Computed values

cubic CoRuZrHf (F-43m) / r²SCAN / average volume per atom: 16.7 Å^3/atom
tetragonal Al3Sc2La (P4/mmm), (110) face, t_film = 4.9 Å / r2SCAN+SOC / specific surface energy: 1.10 J/m^2
vacancy-ordered double perovskite rubidium hexabromostannate / OFR2 / average volume per atom: 32.8 Å^3/atom
cubic Al12Si (Im-3), (001) face, t_film = 7.6 Å / HSE (remark: doubtful) / average DOS within approximately ±0.2 eV of the Fermi level: 0.329 states/eV per atom
SnSi5C6 (P-4m2), neutral Sn vacancy, 48-atom cell, from the pure elements / r²SCAN / defect formation enthalpy ΔH_f: 4.50 eV
tetragonal titanium monosulfide (I41md), (100) face, t_film = 11.2 Å / r²SCAN / specific surface energy: 1.95 J/m^2
orthorhombic Pb4S3Te (Amm2), neutral Te vacancy defect, 32-atom supercell, referenced to the pure elements / PET-OMat-S (machine-learned potential) / defect formation enthalpy ΔH_f: 1.91 eV
cubic Al3FeBa (Pm-3m), Os incorporated on the Fe sublattice, substituted fraction x = 1/7 / r²SCAN / length of lattice vector a: 4.707 Å / ⟨d_NN⟩ (dopant site, 6-fold coordination): 2.455 Å / ΔV_atom/V_atom: 1.368 %